Calculated properties

Crystal; Symmetry; Functional; Total magnetic moment per atom [μB/atom]
B1 N5 Sr2; R-3m; GGA-PBEsol; 0.00